Simulation summary

r2SCAN predicts that the neutral Zn$_{\mathrm{Mg}}$ defect in Mg1 Ti1 Zn6 (P4/mmm) (supercell size: 32 atoms, reference: pure elements) has a defect formation enthalpy ΔH$_f$ of 0.36 eV.